{"compound": "La2NiP2", "space_group": "I4/mmm, No. 139", "method": "PBEsol+DMFT", "long-time d-shell moment in the paramagnet (maximum over sites) [μ_B]": 0.138, "maximum short-time (τ = 0) d-shell moment [μ_B]": 0.978, "quasiparticle mass enhancement factor m*/m_b": 1.246}
{"compound": "ZrTe", "space_group": "P4/nmm", "system": "+2.4% biaxial strain in the (001) plane", "method": "PET-OMAD-S+D3(BJ) (machine-learned potential)", "minimum optical phonon frequency ω_min at the Γ point (imaginary modes negative) [cm-1]": 72.86}
{"compound": "Zr3In", "space_group": "P63/mmc", "method": "DFT-r2SCAN", "e-ph resistivity at 300 K (I ∥ ab) [uOhm cm]": 89.39, "phonon-limited resistivity along the c axis at 300 K [uOhm cm]": 31.62, "electron-phonon coupling constant λ": 0.283, "mean free path of electrons at 300 K [nm]": 7.232}
{"compound": "BiInO2S", "space_group": "P4mm", "system": "on the lattice of BiGaO2S", "method": "r²SCAN+D3(BJ)", "calculated E_gap [eV]": 2.17}
{"compound": "LiRhF4", "space_group": "Cmmm, No. 65", "system": "ε_[010] = -1.2%, uniaxial", "method": "DFT-PBEsol", "atomic volume [Å3/atom]": 11.3}
{"compound": "Zr5Ir", "space_group": "Cmmm", "method": "DFT-r2SCAN", "density ρ [g cm⁻³]": 8.712, "average nearest-neighbor distance ⟨d_NN⟩ [Å]": 2.919, "lattice constant a [Å]": 4.900, "cell length b [Å]": 10.32, "c-axis lattice parameter [Å]": 4.889, "avg. NN distance at the Zr site (8 neighbors) [Å]": 3.007}
{"compound": "PtS2Cl6", "space_group": "P-1, No. 2", "system": "under an applied pressure of 2 GPa", "method": "N12", "calculated E_gap [eV]": 1.69}
{"compound": "CdHg3Te4", "space_group": "R3m", "system": "at 2 GPa", "method": "Stillinger-Weber (force field)", "minimum optical phonon frequency ω_min at the Γ point (imaginary modes negative) [cm-1]": 27.24}